DFT results

When tetragonal BaRuCoAs<sub>2</sub> (barium ruthenium cobalt arsenide) in #119 is calculated with HSE12+SOC, the cell volume per atom is 20 A^3/atom.
We ran PBEsol on hexagonal Mo<sub>2</sub>W<sub>3</sub>N<sub>5</sub> (molybdenum tungsten nitride) in #187 and found that its cell volume per atom is 10 A^3/atom.